Simulation summary

| compound | system | functional | remark | ¹⁷O C_Q [MHz] |
|---|---|---|---|---|
| a-InGaZnO$_4$ model prepared by cooling at 3 K/ps | O atom (bonded to 3 In at 2.05 to 2.34 Å), sample 4, generated by quenching, no defect introduced | HSE06 on r²SCAN geometries | such values missed their lab check; a learned potential made the glass | 3.75 |